DFT results

Q: What does HSE give for V2TiMoO8 (space group Cmm2)?
A: The net moment is 0.33 μB/atom.

Task: estimate the r²SCAN+D3(BJ) result for Nb₃VSe₈ (space group Imm2, #44).
Answer: net moment 0.31 μB/atom

Task: estimate the r²SCAN result for the (100) Ti₈Si surface (space group I4/mmm, #139) (4.3 Å film).
Answer: mean distance to the nearest neighbour 2.693 Å, distance between the film's outermost nuclei 2.741 Å and shortest distance between two atoms 2.605 Å

Q: What does GGA-PBEsol give for Ba₃CaTeSe₃ (space group Amm2, #38)?
A: The computed band gap is 1.60 eV.

Q: What does WC give for the (111) body-centered cubic sodium surface (14.5 Å film) (remark: doubtful)?
A: The density of states within about 0.2 eV of the Fermi level is 0.668 states/eV per atom.

Task: estimate the HSE result for YMn₂GeSi (space group I4mm, #107).
Answer: density of states within about 0.2 eV of the Fermi level 0.307 states/eV per atom, spin polarisation near the Fermi level -7.43 % and largest spin moment on one atom 3.538 μB

Task: estimate the BEEF-vdW result for the (001) In₂Sn surface (space group C2/m, #12) (6.5 Å film).
Answer: work function 4.30 eV

Q: What does DD-RSH-CAM give for potassium tantalate (space group Pm3̄m, #221)?
A: The computed widest gap near the Fermi level is 4.610 eV and the computed gap between filled and empty levels is 4.610 eV.
In experiments on it, the band gap is 3.4 eV.

Task: estimate the PET-OMat-S (machine-learned potential) result for a neutral Co-on-Nb antisite (CoNb) (site 2 of 2) in TiTaNb₂Co₁₂ (space group R3m, #160) (48-atom cell, from the pure elements) (remark: doubtful: the cells may differ in a second way, such as a distortion that only some of them made, so their differences needn't come from the stated change).
Answer: defect formation energy 1.57 eV

Q: What does PET-OMat-S (machine-learned potential) give for Ni substituting for Cu in Sr2Cu (space group I4/mcm) (1 in 8)?
A: The substitution energy is 0.21 eV.

Q: What does r²SCAN give for a neutral vacant Zn site (VZn) (9-fold site) in Zr₂Zn₃ (space group P4/mbm, #127) (30-atom cell, Zr-rich)?
A: The defect formation energy is 1.32 eV.

Q: What does r²SCAN give for a neutral Sn-on-Si antisite (SnSi) in SnSiGe₂ (space group P4̄m2, #115) (32-atom cell)?
A: The mean outward shift of the defect site's first shell of neighbours is 0.162 Å and the largest shift of a host atom is 0.177 Å.